Q: What does PBEsol on rescaled r2SCAN geometries give for N bound to the C vacancy in Ta2C [P-3m1] (N coordinated by 6 Ta) (remark: not checked against measurements)?
A: The binding energy E_b between the vacancy and the N interstitial (zero-point vibrations omitted, positive if binding is favourable) is 2.93 eV and the energy released when the vacancy captures an interstitial N atom (positive if exothermic, with r²SCAN zero-point correction) is 2.93 eV.

Task: estimate the PBEsol on rescaled r2SCAN geometries result for N trapped at a vacancy of Ni in NiSi2 [Fm-3m] (N next to 3 Si) (remark: not checked against measurements).
Answer: binding energy E_b between the vacancy and the N interstitial (zero-point vibrations omitted, positive if binding is favourable) 1.18 eV and energy released when the vacancy captures an interstitial N atom (positive if exothermic, with r²SCAN zero-point correction) 1.19 eV

Task: estimate the r2SCAN+rVV10 on rescaled r2SCAN geometries result for N bound to the Ru vacancy in RuTi [Pm-3m] (N coordination: 1 Ru + 4 Ti) (remark: not checked against measurements).
Answer: binding energy E_b between the vacancy and the N interstitial (zero-point vibrations omitted, positive if binding is favourable) 1.78 eV and energy released when the vacancy captures an interstitial N atom (positive if exothermic, with r²SCAN zero-point correction) 1.78 eV

Task: estimate the RPBE on rescaled r2SCAN geometries result for N bound to a monovacancy in Ta [Im-3m] (N coordinated by 6 Ta) (remark: not checked against measurements).
Answer: binding energy E_b between the vacancy and the N interstitial (zero-point vibrations omitted, positive if binding is favourable) 0.30 eV and energy released when the vacancy captures an interstitial N atom (positive if exothermic, with r²SCAN zero-point correction) 0.30 eV